{"compound": "CaMgTe₂", "space_group": "R-3m, #166", "method": "r2SCAN meta-GGA", "bulk modulus [GPa]": 45}
{"compound": "Au₂Ga₂La", "space_group": "I4/mmm, #139", "method": "PET-OMat-S (machine-learned potential)", "bulk modulus [GPa]": 83}